Computed values

1. CrPO4F (#15), N_O (site 1 of 2), substituted fraction x = 1/16: GW (G0W0@r2SCAN) computed E_LUMO − E_HOMO 1.073 eV
2. MgV2HfO6 (R3): HSEsol computed E_LUMO − E_HOMO 2.132 eV, maximum atom-resolved spin moment 1.662 μ_B